Simulation summary

[r²SCAN] SrMg2PtSi (space group I4mm): lattice constant a = 4.457 Å, lattice constant c = 11.15 Å, density = 5.387 g/cm³, mean distance to the nearest neighbour = 2.706 Å, shortest distance between two atoms = 2.372 Å
[r²SCAN] orthorhombic CdCu2GeSe4 (space group Fmm2): lattice constant a = 8.171 Å, lattice constant b = 8.169 Å, lattice constant c = 11.08 Å, density = 5.639 g/cm³, mean distance to the nearest neighbour = 2.439 Å, mean distance from Cd to its 4 nearest neighbours = 2.665 Å [measured: CdCu2GeSe4 (stannite, I-42m): density = 5.707 g/cm³ (300 K, X-ray)]
[GGA-PBEsol] tetragonal AlFe2W (space group P4/mmm), Ga_Al, on 1 of 8 sublattice sites (remark: doubtful: the cells may be in different spin or electronic states, so their differences needn't come from the stated change): lattice constant a = 2.901 Å, lattice constant c = 5.799 Å, mean distance from the doped site to its 8 nearest neighbours = 2.504 Å, change in volume per atom = 0.915 %
[GGA-PBEsol] monoclinic AuCsH3N (space group C2/c), Cd_Au, on 1 of 8 sublattice sites: lattice constant a = 7.713 Å, lattice constant b = 6.838 Å, lattice constant c = 16.35 Å, mean distance from the doped site to its 4 nearest neighbours = 2.918 Å, change in volume per atom = 2.630 %